Computed values

[r²SCAN+U+rVV10] cupric perrhenate (#2): Bader partial charge averaged over Cu sites = 1.40 e, Bader partial charge averaged over Re sites = 2.96 e, Bader partial charge averaged over O sites = -0.92 e
[r2SCAN meta-GGA] PtAu15 (P-6m2): nearest-neighbour Au–Au distance = 2.86 Å, shortest Pt–Au bond length = 2.88 Å